Calculated properties

KScSnBr₆ in No. 163
functional: r2SCAN+rVV10
computed band-gap energy: 2.84 eV

Pd(NO3)2·2H2O in P21/c
functional: r2SCAN+rVV10
computed band-gap energy: 2.09 eV

Ni₃As₂ in No. 72
functional: HSE06
computed band-gap energy: 0.00 eV

C₆H₅F in No. 96
functional: HSE06
computed band-gap energy: 5.35 eV

TiNb₂O₇ in No. 8
functional: HSE06
computed band-gap energy: 3.52 eV

Cs₂RbRuO₄ in No. 5
functional: HSE06
computed band-gap energy: 2.23 eV

Sn(CH3)2(SCN)2 in Pmmn
functional: HSE06
computed band-gap energy: 4.94 eV

AgV₂Br₆ in No. 162
functional: HSE06
computed band-gap energy: 1.07 eV